formula & space group & system & measured & method & remark & result \\
\hline
Mo$_3$WSSe$_7$ & Pm, no. 6 & neutral Mo monovacancy (site 3 of 3), simulation box of 24 atoms & - & r2SCAN+rVV10 & - & mean outward displacement of first-shell atoms from the defect site 0.015 Å; largest displacement magnitude among host-lattice atoms 0.535 Å \\
Pt$_2$HfS$_6$ & R-3, no. 148 & - & - & r2SCAN+D3(BJ)-ATM & - & electron effective mass 1.07 m0 \\
Cd$_3$MgSTe$_3$ & R3m, no. 160 & neutral Te monovacancy (next to 1 Cd and 3 Mg), 32 atoms per supercell, pure elements as reference & - & r2SCAN+D3(BJ) & - & formation energy E$_f$ 3.5 eV \\
NiV & Cmmm, no. 65 & - & - & SG4 & - & density of states within about 0.4 eV of the Fermi energy 0.974 states/eV per atom \\
HgZnTe2 & P3m1 & Sb substituting for Te (next to 4 Hg), 1 in 16 & - & DFT-LDA & - & calculated E$_{gap}$ (HOMO-LUMO) 0.000 eV \\
BiPdSe & P3m1, no. 156 & neutral Se antisite on the Pd site, simulation box of 27 atoms & - & hybrid DFT (HSE06) & - & density of states within about 0.4 eV of the Fermi energy 0.358 states/eV per atom \\
Ga3Al5PAs7 & Pm & - & - & GFN1-xTB (tight binding) & - & VRH shear modulus G 30.13 GPa; E$_{Hill}$ 78.07 GPa; Hill-averaged Poisson ratio 0.295; H$_V$ (empirical estimate) 4.550 GPa \\
(11-20) Ag$_2$CaS$_2$ surface & P-3m1, no. 164 & slab thickness = 8.3 Å & - & r2SCAN+SOC & - & valence band maximum below the vacuum level 4.8 eV \\
Mg2Pd4Sn3 & C2/m & (110) surface, 7.8 Å film & - & DFT (r2SCAN) & - & workfunction 3.9 eV \\
ordered Ge$_{1.5}$Si$_{3.5}$C & Cm, no. 8 & substitutional S impurity at the C site (next to 2 Ge and 2 Si), sublattice concentration 1/6 & - & hybrid DFT (HSE06) & - & density of states within about 0.4 eV of the Fermi energy 0.095 states/eV per atom \\
SnS$_2$ & I4$_1$/amd, no. 141 & substitutional Se impurity at the Sn site, sublattice concentration 1/8 & undoped SnS2 (2H, P-3m1): band gap = 2.2 eV (indirect) & evGW0@r2SCAN & - & calculated largest energy gap near the Fermi level 1.776 eV; calculated E$_{gap}$ (HOMO-LUMO) 1.776 eV \\
D019 Ti3In & P63/mmc & Zn substituting for In, 1 in 6 & - & DFT (r2SCAN) & - & a-axis lattice constant 5.862 Å; lattice constant c 4.756 Å; average of the 12 shortest interatomic distances from the doping site 2.881 Å; relative change in mean atomic volume -1.585 % \\
La$_2$Mg$_6$Si$_3$ & P31m, no. 157 & neutral Mg monovacancy (7-fold site), 66 atoms per supercell, pure elements as reference & - & hybrid DFT (HSE06) & doubtful: it includes the strain energy of another functional's geometry & formation energy E$_f$ 1.6 eV \\
Mg3PtPd2 & P4/mmm & - & - & r2SCAN+SOC & - & E$_{form}$ -0.8 eV/atom \\
U2Ni2In & P4/mbm & (100) surface, 7.4 Å film & - & DFT (PBEsol) & - & workfunction 3.2 eV \\
NiRhLaP$_2$ & P4/nmm, no. 129 & - & - & PET-OMat-S (machine-learned potential) & - & E$_{form}$ -1.1 eV/atom \\
Ge$_2$N$_2$O & Cmc2$_1$, no. 36 & substitutional Se impurity at the N site, sublattice concentration 1/16 & - & hybrid DFT (HSE06) & doubtful: it includes the strain energy of another functional's geometry & substitution energy 3.7 eV \\
ZrTl$_2$F$_6$ & P-3m1, no. 164 & - & - & DFT (r2SCAN) & - & cell volume per atom 17 Å³ per atom \\
HfPdSi & P-62m & (10-10) surface, 7.6 Å film & - & r2SCAN+rVV10+SOC & doubtful: it includes the strain energy of another functional's geometry & surface energy 2.3 J m-2 \\
ordered Zn$_{0.25}$Cd$_{0.75}$Se & Amm2, no. 38 & - & - & hybrid DFT (HSE06) & doubtful: the k-mesh, or the interpolation on it, may be too coarse & 589 nm reflectivity 20.47 %; refractive index n (λ = 589 nm) 2.640; extinction coefficient κ (λ = 589 nm) 0.170 \\
(110) AlZnPtRu surface & F-43m, no. 216 & slab thickness = 17.0 Å & - & PET-MAD-S 1.6 (machine-learned potential) & - & surface energy 2.0 J m-2 \\
(110) TaZrC surface & C2/m, no. 12 & slab thickness = 12.1 Å & - & DFT (PBEsol) & - & calculated energy band gap 0.0 eV \\
Sn$_4$MoNb & I4/mcm, no. 140 & substitutional Pb impurity at the Sn site, sublattice concentration 1/16 & - & r2SCAN+SOC & doubtful: it includes the strain energy of another functional's geometry & substitution energy 0.5 eV \\
CuO & P4$_2$/mmc, no. 131 & substitutional Ge impurity at the O site, sublattice concentration 1/16 & - & DFT (r2SCAN) & - & a-axis lattice constant 2.949 Å; lattice constant c 5.155 Å; average of the 4 shortest interatomic distances from the doping site 2.257 Å; relative change in mean atomic volume 4.431 % \\
Y2Pd3Ga4Al & P-4m2 & - & - & rSCAN & - & density of states within about 0.4 eV of the Fermi energy 0.467 states/eV per atom \\
(001) CuCd$_2$P$_2$O$_8$ surface & P-1, no. 2 & slab thickness = 13.0 Å & - & HISS & - & net spin moment 0.1 μB per atom \\
double perovskite OsFeCa$_2$O$_6$ & - & neutral Ca antisite on the Fe site, 40 atoms per supercell, pure elements as reference & - & DFT (PBEsol) & doubtful: the cells may be in different spin or electronic states, so their differences needn't come from the stated change & formation energy E$_f$ -2.1 eV \\
(10-10) Al$_3$Pd$_2$PtZr$_3$ surface & P-62m, no. 189 & slab thickness = 17.9 Å & - & DFT (PBEsol) & - & surface energy 2.1 J m-2 \\
In$_4$Y$_3$Sr & P4/mmm, no. 123 & - & - & HISS & - & density of states within about 0.4 eV of the Fermi energy 0.452 states/eV per atom \\
AlGa$_2$PAs$_2$ & P3m1, no. 156 & substitutional Si impurity at the Al site (next to 1 As and 3 P), sublattice concentration 1/8 & - & DFT (PBEsol) & doubtful: the k-mesh, or the interpolation on it, may be too coarse & calculated largest energy gap near the Fermi level 0.466 eV \\
(10-10) ZnTi$_6$As$_2$ surface & P-62m, no. 189 & slab thickness = 5.9 Å & - & r2SCAN+D3(BJ) & - & density of states within about 0.2 eV of the Fermi energy 1.821 states/eV per atom \\
Ti2NbPd8 & C2/m & (100) surface, 13.2 Å film & - & mBEEF & - & density of states within about 0.2 eV of the Fermi energy 0.652 states/eV per atom \\